Computed values

| Formula | Space group | Method | Result | expt. |
|---|---|---|---|---|
| MgHgSe2 | Pmn21 | HSE06 | minimum anti-site pair energy 0.00 eV | - |
| α-cristobalite SiO2 | P4_12_12 | HSE06 | calculated band gap 7.51 eV | SiO2 (amorphous): band gap = 8.9 eV (approximate) |
| Ti4CN | Imma | PBEsol | incompressibility 155 GPa | - |
| VBa4N4 | P-1 | r2SCANh | volume per atom 22.7 Å^3/atom | - |